Q: What does r2SCAN give for a self-trapped hole in BaMgO2 (P4/nmm)?
A: The trapping energy is 0.67 eV and the hopping barrier is 0.03 eV.

Q: What does r2SCAN give for ScLa$_3$O$_6$ (01$\bar{1}$2) (R$\bar{3}$, #148) (outermost layer O (out of LaO$_2$), subsurface LaO (out of LaO$_2$) and La)?
A: The surface energy is 1.17 J/m2.

Q: What does HSE06 give for C on O's site next to S on O's site in monoclinic HfO2 (P21/c) (remark: C_O–S_O(+4) may not be converged; a level of C_O–S_O may be missing)?
A: The binding energy (positive if they attract) (C_O(+4) + S_O(0) → C_O–S_O(+4)) is 1.29 eV.

Q: What does r2SCAN give for a neutral vacancy on the Nb sublattice (V$_{Nb}$) in A15 RhNb$_3$ (under niobium-rich conditions)?
A: The formation energy is 3.06 eV.

Q: What does r2SCAN give for Ge$_7$Si$_9$ (10$\bar{4}$) (P1, #1) (outermost layer Ge$_4$Si$_4$, subsurface Ge$_3$Si$_5$, from the bulk band edges)?
A: The ionization potential is 4.88 eV.

Q: What does HSE06 give for Er on Ge's site in Er2Ge2O7 (P41212) (remark: further charges may be stable; 4f levels left out)?
A: The transition level above valence band (0/-1) is 1.68 eV and the transition level below conduction band (0/-1) is 4.09 eV.

Q: What does r2SCAN+rVV10 with HSE06 band edges give for Sb on the In site (Sb$_{In}$) in Al$_4$InSb$_5$ (Imm2, #44)?
A: The transition level above valence band (-1/-2) is 1.47 eV and the transition level below conduction band (-1/-2) is 0.13 eV.

Q: What does HSE06 give for vanadium on the Te site in V$_2$Te$_2$O$_9$ (P2$_1$/c, #14) (Wyckoff position 4e at (0.14, 0.02, 0.29))?
A: The transition level above valence band (+1/0) is 1.67 eV, the transition level below conduction band (+1/0) is 1.57 eV, the transition level above valence band (0/-1) is 2.04 eV and the transition level below conduction band (0/-1) is 1.19 eV.

Task: estimate the HSE06 result for interstitial Mg in MgCdO2 (Cm) (remark: further charges may be stable).
Answer: transition level above valence band (+2/+1) 2.17 eV, transition level below conduction band (+2/+1) 0.25 eV, transition level above valence band (+1/0) 2.36 eV and transition level below conduction band (+1/0) 0.06 eV

Task: estimate the r2SCAN result for Mo$_8$P$_5$ (001) (Pm, #6) (outermost layer P, subsurface Mo).
Answer: work function 5.10 eV

Task: estimate the r2SCAN result for Sr$_2$Sc$_2$B$_4$O$_{11}$ (010) (P$\bar{1}$, #2) (outermost layer O, subsurface SrO, from the bulk band edges).
Answer: electron affinity 1.46 eV

Task: estimate the HSE06 result for Nb$_6$SrO$_{16}$ (010) (Amm2, #38) (outermost layer Nb$_2$O$_2$, subsurface O, from the bulk band edges).
Answer: electron affinity 3.94 eV